[DFT-PBEsol] ZrNbAl6 in Cmmm, #65: formation energy = -0.45 eV/atom
[DFT-PBEsol] K2Li2TiSe4 in C2/m, #12: formation energy = -1.19 eV/atom
[r2SCAN+SOC] LaPt2Cd2 in I4/mmm, #139 (remark: doubtful: it includes the strain energy of another functional's geometry): formation energy = -0.76 eV/atom
[DFT-PBEsol] Cs2AgIrCl6 in P-3m1, #164: formation energy = -1.19 eV/atom
[mBEEF] Sr3La3AlGa2Si3 in C2 (remark: doubtful: it includes the strain energy of another functional's geometry): formation energy = -0.55 eV/atom
[PET-OMAD-S (machine-learned potential)] AgCu2Ga in P-6m2, #187: formation energy = 0.01 eV/atom
[DFT (LDA)] BaYAgS2Se in Cmcm, #63 (remark: doubtful: it includes the strain energy of another functional's geometry): formation energy = -1.68 eV/atom
[DFT (r2SCAN)] Zr4Ti2AgIn in Pm: formation energy = -0.11 eV/atom
[BEEF-vdW] Ca2Zn2SeS3 in C2, #5: formation energy = -1.36 eV/atom
[PET-OMAD-S (machine-learned potential)] AgBaAs in P-6m2, #187: formation energy = -0.75 eV/atom
[DFT-PBEsol] Ba2IrZnO6 in Fm-3m, #225 (remark: not the ground state): formation energy = -1.85 eV/atom
[r2SCAN+rVV10+SOC] SrGe5Te6 in C2/m, #12: formation energy = -0.29 eV/atom